DFT results

When the etch step (*N)SiF3 + COF2(g) → *N(COF) + SiF4(g) (COF2 breaking the last Si-N back bond; once the site has reacted with 2 HF) on amorphous Si3N4 with 4.3 F and 4.3 NH per nm² (at the Si that starts bonded to F at 1.57, F at 1.58, F at 1.58 and N at 1.67 Å, whose 1.67 Å bond breaks, 1.16 nm² cell) is calculated with r2SCAN+rVV10 (remark: its edge-sharing tetrahedra may be unusually reactive; one patch of a glass that a learned potential made; one site of one small amorphous model; the surface is metastable, as it has a lower form), the length of the new N-C bond in the product is 1.36 Å. When the reaction NH3(g) + H* → NH2* + H2(g) (exchange with a surface group; the two bonds swap partners) at a surface C atom on H-terminated 4H-SiC(000-1) (0.98 nm² cell) is calculated with r2SCAN+rVV10, the length of the new N-C bond in the product is 1.50 Å.